| Formula | Case | Theory | Remark | Result |
|---|---|---|---|---|
| the reaction Si3H8* → SiH3SiH2SiH2* + H* on Si-terminated MnP-type RhSi(011) (axes b < a < c) precovered with 8.8 Cl per nm² | 1.58 nm² cell | RPBE//rev-vdW-DF2 | not checked against measurements | ΔE_rxn (species adsorbed separately) -0.86 eV |
| bare Al(111) surface | reaction C5H5* → C5H4* + H* (ligand's decomposition on a metal; following CpH → C5H5* + H), 1.10 nm² surface cell | rev-vdW-DF2//r2SCAN+rVV10 | not checked against measurements | reaction energy, E(products) − E(reactants) 0.88 eV; reaction energy to the product, at the best site found 0.81 eV |
| surface reaction Al(CH2CHCH2)* ⟶ Al* + CH2CHCH2* over aluminum-terminated NiAl (100) | - | RPBE//rev-vdW-DF2 | this method puts whole depositions too far uphill | ΔE_rxn (species adsorbed separately) -0.96 eV |
| reaction Hf(N(CH3)2)2CpN* + H* → Hf(N(CH3)2)CpN* + HN(CH3)2* on Hf/N-terminated HfN(100) | - | rev-vdW-DF2 | this method puts whole depositions too far uphill | ΔE_rxn (species adsorbed separately) 0.23 eV |
| reaction Al(CH3)(Cp)* → Al(Cp)* + CH3* on Al-terminated Ni2Al3(10-11) | - | RPBE//rev-vdW-DF2 | this method puts whole depositions too far uphill | ΔE_rxn (species adsorbed separately) -0.99 eV |
| Ge(100)-(2×1) passivated with one Br per dimer atom (two per dimer) | etch step (*Ge)GeBr3 + F(g) → *Ge• + GeBr3F(g) (F• breaking the last Ge-Ge back bond; once the site has reacted with 2 Br2), 1.28 nm² surface cell | RPBE//r2SCAN+rVV10 | not checked against measurements; includes the strain of a crowded layer; other bonds change too | net reaction energy including product desorption, relative to the separated reactants -7.20 eV; ΔE from separated reactants to adsorbed products, prior to desorption -6.93 eV; E_des(product) -0.27 eV |
| the reaction NiCl* → Ni* + Cl* on Si-terminated NiSi2(111) precovered with 15.6 Ni per nm² | 1.15 nm² cell | r2SCAN+rVV10//rev-vdW-DF2 | this method puts whole depositions too far uphill | ΔE_rxn (species adsorbed separately) 0.67 eV |
| α-AlF3(01-12) with an added AlF3 monomer | ligand transfer F* + SiI(CH3)3 → I* + SiF(CH3)3, which hands I to the added Al atom (originally bonded to 5 F), 1.92 nm² surface cell | r2SCAN+rVV10 | not checked against measurements; the product has a lower form | net reaction energy including product desorption, relative to the separated reactants 0.88 eV; E_des(product) 1.56 eV |
| InGaZnO4 glass | reaction Ga-O + HBr → Ga-Br + H-O of one molecule with one Ga-O bond, on average for 3 bonds taken as representative | r2SCAN+rVV10 | this method missed its lab check on reaction energies; a learned potential made the glass; the search is unsure in glasses with a metal; at some sites the attacked bond doesn't fully break; at some sites it includes a lasting rearrangement of the glass | overall reaction energy from the free gas molecule and guest-free glass to the product (negative if downhill) 1.46 eV |
| hydrogen-passivated Si0.5Ge0.5(100)-2×1 surface with a single H bonded to every dimer atom | etch step (*Ge)2(*SiH)Ge• + ClF3(g) → (*Ge)2(*SiH)GeF + ClF2(g) (the dangling bond taking F from ClF3), 1.22 nm² surface cell | RPBE//r2SCAN+rVV10 | not checked against measurements; one random arrangement of the alloy; other bonds change too | reaction energy before product desorption (relative to isolated reactants) -4.47 eV |
| alpha-Al2O3(0001) bearing 5.1 terminal OH/nm² and 5.1 bridging OH/nm² | etch step *Al + *OH + HBr(g) → *Al-Br + H2O(g) (HBr turning OH into H2O), 1.37 nm² surface cell | r2SCAN+rVV10 | not checked against measurements; other bonds change too | energy of the separated products relative to the separated reactants 0.02 eV; reaction energy before product desorption (relative to isolated reactants) -1.02 eV |
| amorphous HfSiO4 | reaction Si-O + HBr → Si-Br + H-O of one molecule with one Si-O bond, at one 1.6 Å bond picked for a low transition state and for a low product, with the attacked Si bonded to 4 O, and the leaving O to 2 Si at an angle of 130° to the bond | r2SCAN on r2SCAN+rVV10 geometries | the same calculation in r2SCAN+rVV10 missed its lab check on reaction energies; a learned potential made the glass; the search is unsure in glasses with a metal; the attacked bond doesn't fully break | overall reaction energy from the free gas molecule and guest-free glass to the product (negative if downhill) -0.08 eV |
| elementary step AlH3(N(CH3)3)* → AlH2(N(CH3)3)* + H* over the Al/Ru-terminated RuAl(110) slab | - | r2SCAN+rVV10//rev-vdW-DF2 | this method puts whole depositions too far uphill; the slab's lower magnetic state isn't used | ΔE_rxn (species adsorbed separately) -0.51 eV |
| reaction HI* → H* + I* on Ru(0001) precovered with 1.3 dmpd per nm² | 1.59 nm² cell, dmpd: 2,4-dimethylpentadienyl | optB88-vdW//rev-vdW-DF2 | not checked against measurements; an adsorbed state may be short-lived | ΔE_rxn (species adsorbed separately) -2.23 eV |
| splitting of surface-bound SiH3SiHSiH3 into surface-bound SiH3SiH and SiH3 on the Si-terminated (210) face of HfSi (b shortest, a longest) | - | r2SCAN+rVV10//rev-vdW-DF2 | not checked against measurements; an adsorbate has partly split | ΔE_rxn (species adsorbed separately) -0.17 eV |
| Y2O3 glass | reaction Y-O + HBr → Y-Br + H-O of one molecule with one Y-O bond, at one 2.28 Å bond picked for a low transition state and for a low product, with the attacked Y bonded to 5 O, and the leaving O to 4 Y at angles of 92°, 92° and 132° to the bond | PBE0-D3(BJ) on r2SCAN+rVV10 geometries | the same calculation in r2SCAN+rVV10 missed its lab check on reaction energies; a learned potential made the glass; other bonds change too; the search is unsure in glasses with a metal; the molecule falls apart with no barrier; the attacked bond doesn't fully break; includes a lasting rearrangement of the glass | overall reaction energy from the free gas molecule and guest-free glass to the product (negative if downhill) -2.07 eV |
| SiI3N(C(CH3)(NCH(CH3)2))(CH(CH3)2)* → iPr-amd* + SiI3* on the Co/Si-terminated CoSi2(110) surface | iPr-amd: N,N'-diisopropylacetamidinate | rev-vdW-DF2 | not checked against measurements; a lower, chelated state may have been missed | ΔE_rxn (species adsorbed separately) -2.08 eV |
| Si(111), with one H on each top Si atom | etch step (*Si)SiHF2 + H(g) → *Si• + SiH2F2(g) (H• breaking the last Si-Si back bond), 1.15 nm² cell | HSE06-D3(BJ)//r2SCAN+rVV10 with a ωB97M-V cluster correction | not checked against measurements | net reaction energy including product desorption, relative to the separated reactants -1.01 eV; ΔE from separated reactants to adsorbed products, prior to desorption -1.25 eV; E_des(product) 0.24 eV |
| N2H4* decomposition to NH2NH* + H* over Ir(111) in the presence of coadsorbed ethylcyclopentadienyl (EtCp) at 1.2 nm⁻² | surface cell area 1.61 nm² | r2SCAN+rVV10//rev-vdW-DF2 | not checked against measurements | ΔE_rxn (species adsorbed separately) -0.23 eV |
| Ta2O5 glass | reaction Ta-O + CH3OH → Ta-OCH3 + H-O of one molecule with one Ta-O bond, at a typical Ta–O–Ta linkage of 145°, breaking bond 1.84 Å, target Ta bonded to 6 O, leaving O to 2 Ta | PBE0-D3(BJ) on r2SCAN+rVV10 geometries | the same calculation in r2SCAN+rVV10 missed its lab check on reaction energies; a learned potential made the glass; other bonds change too; the search is unsure in glasses with a metal; the attacked bond doesn't fully break; includes a lasting rearrangement of the glass | overall reaction energy from the free gas molecule and guest-free glass to the product (negative if downhill) 0.96 eV |
| reaction Ti(CH2)(CH3)Cp2* → Ti(CH3)Cp2* + CH2* on Si/Ti-terminated Ti5Si3(0001) | - | r2SCAN+rVV10//rev-vdW-DF2 | this method puts whole depositions too far uphill; a bond is so stretched that an adsorbate may be little more than its pieces; run without spin, with rev-vdW-DF2's change with spin added; the program warned about an electronic state; an adsorbate's ring lies on the surface, and has nearly left its metal | ΔE_rxn (species adsorbed separately) -1.89 eV |
| the reaction Al(CH3CH(CH2)CH3)(CH3O)* → Al(CH3CH(CH2)CH3)* + CH3O* on Al-terminated D023-ZrAl3(110) | - | rev-vdW-DF2 | this method puts whole depositions too far uphill | ΔE_rxn (species adsorbed separately) 0.20 eV |
| ZrO2 glass | reaction Zr-O + H2S → Zr-SH + H-O of one molecule with one Zr-O bond, lowest value found among bonds of this type | rev-vdW-DF2 on r2SCAN+rVV10 geometries | the same calculation in r2SCAN+rVV10 missed its lab check on reaction energies; a learned potential made the glass; the search is unsure in glasses with a metal | overall reaction energy from the free gas molecule and guest-free glass to the product (negative if downhill) 0.37 eV |
| CH3CH(CH3)OH(ads) → CH3CH(CH3)O(ads) + H(ads) on the Co(0001) surface | - | r2SCAN+rVV10//rev-vdW-DF2 | not checked against measurements | ΔE_rxn (species adsorbed separately) -1.15 eV |
| CF3C(O)2CHC(CF3)O* → CHC(CF3)O* + CF3C(O)O* on Rh(100) | - | optB88-vdW//rev-vdW-DF2 | not checked against measurements | ΔE_rxn (species adsorbed separately) -0.93 eV |
| ZnSnO3 glass | reaction Zn-O + HCl → Zn-Cl + H-O of one molecule with one Zn-O bond, for cleavage of one typical 1.93 Å bond between the Zn under attack (bound to 4 O) and the departing O (bound to 3 Zn and 1 Sn, at 110°, 119° and 126° to that bond) | r2SCAN+rVV10 | this method missed its lab check on reaction energies; a learned potential made the glass; other bonds change too; the search is unsure in glasses with a metal; the molecule falls apart with no barrier; the attacked bond doesn't fully break; the energy may include a settling of the glass | overall reaction energy from the free gas molecule and guest-free glass to the product (negative if downhill) 0.28 eV |
| hydrogenated amorphous SiC with 42 atomic percent hydrogen (simulated as Si40C44H60) | reaction Si-C + H2S → Si-SH + H-C of one molecule with one Si-C bond, at one typical 1.88 Å bond of the attacked SiC4 unit, leaving-group C attached to 2 H and 2 Si, its other bonds at 107°, 108° and 111° to this one | r2SCAN+rVV10 | this method missed its lab check on reaction energies; the glass is a bond-switching model | overall reaction energy from the free gas molecule and guest-free glass to the product (negative if downhill) 1.65 eV |
| the reaction Si3H8* → SiH3SiH2SiH2* + H* on Ni-terminated δ-Ni2Si(100) (axes b < a < c) precovered with 13.4 Si per nm² | 1.05 nm² cell | r2SCAN+rVV10//rev-vdW-DF2 | not checked against measurements; the surface itself rearranges | ΔE_rxn (species adsorbed separately) -1.89 eV |
| the reaction MoO2I2* → MoOI2* + O* on Mo/Si-terminated tetragonal MoSi2(110) | - | optB88-vdW//rev-vdW-DF2 | this method puts whole depositions too far uphill | ΔE_rxn (species adsorbed separately) -0.37 eV |
| hydroxylated m-HfO2(-111), OH_t = 2.3 nm⁻² and OH_br = 2.3 nm⁻² (t = terminal, br = bridging) | reaction O-H* + Sb(OEt)3 → O-Sb(OEt)2* + EtOH (first ligand exchange), 1.31 nm² surface cell | r2SCAN+rVV10 | not checked against measurements | reaction energy for the lowest-energy site found, between separated reactants and separated products -1.80 eV |
| otherwise pristine Si(001)-2×1 surface except for one P atom located just underneath the site | reaction SiH2Cl* → SiHCl* + H* (decomposition of an adsorbed fragment; the group's H moves to a surface Si atom that is three or more bonds from its site, and its Si atom bonds to a surface Si atom that is two bonds from its site) at the two atoms of one dimer (Si-SiH2Cl and Si-Cl), 2.36 nm² surface cell | rev-vdW-DF2//r2SCAN+rVV10 | not checked against measurements; a bare dimer is flat rather than buckled in some state; its electronic state is in doubt; the reference surface relaxed to a lower form | reaction energy, E(products) − E(reactants) -0.11 eV |
| H-terminated Ge(001)-(2×1) except at the reaction site | reaction Br* + H* → HBr(g) (recombinative desorption) at the two atoms of one dimer (Ge-Br and Sn-H), 2.56 nm² surface cell | rev-vdW-DF2//r2SCAN+rVV10 | not checked against measurements | reaction energy to the separated products 1.52 eV; reaction energy to the adsorbed products, before desorption 1.23 eV; energy required to desorb the gaseous product 0.29 eV |